According to LAK on r²SCAN geometries, diamond-cubic Ge (Fd-3m) with 3.12% of its atoms replaced by O (1.4×10²¹ cm⁻³) (periodic array of neutral dopants, at the undoped r2SCAN lattice, site symmetry mm2, no spin-orbit coupling, conduction band edge taken at L) (remark: not checked against measurements; the host is distorted throughout the cell; another form is close in energy, and other methods may prefer it; its carriers are neither clearly free nor bound) has a shift of the conduction band minimum on doping, referenced to the host atomic cores of 0.086 eV, a remaining spectral weight at the bottom of the conduction band of 75 % and a proportion of the CBM wavefunction residing on O of 1.0 %. At the TASK on r²SCAN geometries level, ZnSe (F-43m) at a substitutional Cu doping level of 6.9×10²⁰ cm⁻³ (Zn-site dopant fraction x = 3.12%) (neutral dopants arranged periodically, fixed undoped r2SCAN cell, without spin-orbit interaction) (remark: not checked against measurements; its carriers are neither clearly free nor bound) shows a shift of the conduction band minimum on doping, referenced to the host atomic cores of 0.034 eV, a remaining spectral weight at the bottom of the conduction band of 100 %, a proportion of the CBM wavefunction residing on Cu of 0.8 % and a minority-spin CBM minus majority-spin CBM of 0.005 eV. At the r²SCAN level, P-4m2 InAlP$_2$ doped with 6.8×10^20 cm^-3 Si on P sites (3.12% substitution) (ordered alloy phase, periodic dopants in the neutral charge state, undoped r2SCAN lattice vectors, spin-orbit effects omitted) (remark: not checked against measurements; its carriers are neither clearly free nor bound) shows a shift of the conduction band minimum on doping, referenced to the host atomic cores of 0.020 eV, a remaining spectral weight at the bottom of the conduction band of 99 %, a proportion of the CBM wavefunction residing on Si of 0.7 % and a minority-spin CBM minus majority-spin CBM of 0.013 eV. According to TASK on r²SCAN geometries, the P63mc phase of GaN incorporating 1.2×10²¹ Mn atoms per cm³ in place of 2.78% of its Ga atoms (periodic doping, neutral charge state, lattice vectors held at pristine r2SCAN values, 3m symmetry at the dopant, SOC off) (remark: not checked against measurements) has a shift of the conduction band minimum on doping, referenced to the host atomic cores of 0.055 eV, a remaining spectral weight at the bottom of the conduction band of 99 %, a proportion of the CBM wavefunction residing on Mn of 0.4 % and a minority-spin CBM minus majority-spin CBM of 0.033 eV.